First-principles data

a free-standing (110) film of 16 cation layers cut from rock salt (Fm-3m) ZnO, bare / r2SCAN+rVV10 (remark: not checked against measurements) / surface energy (mean of both faces): 2.02 J/m^2 / total energy with respect to the bulk wurtzite structure (space group P63mc): 349.9 meV per cation / energy of the crystal that it was cut from relative to the bulk wurtzite (P63mc) phase: 148.0 meV per cation / unsigned vacuum potential jump ΔV_vac between opposite faces: 0.00 eV